Simulation summary

crystal, case, functional, remark, E_rel of the parent crystal (reference: bulk monoclinic P21/c) [meV per cation]
vacuum-separated HfO2 (001) slab containing 6 cation planes and constructed from the non-centrosymmetric orthorhombic structure (space group Pca2_1), "polar axis c, 1×2 cell, with 3 × (F⁻ added on the positive face and O replaced by F on the negative face) per 52 Å² cell", r2SCAN+rVV10, not checked against measurements, 44.8
vacuum-separated Hf0.5Zr0.5O2 (011) slab containing 8 cation planes and constructed from the non-centrosymmetric orthorhombic structure (space group Pca2_1), "polar axis c, Hf and Zr in alternate planes, with 2 × (O replaced by 2 F) on each face per 37 Å² cell", one-shot HSE06 on r2SCAN+rVV10 orbitals and geometries, not checked against measurements, 66.1
a free-standing (001) film of 6 cation layers cut from polar orthorhombic (Pca21) ZrO2, "polar axis c, with 2 HF taken up on each face per 27 Å² cell, faces named by its polarization as cut", r2SCAN+rVV10, not checked against measurements, 34.8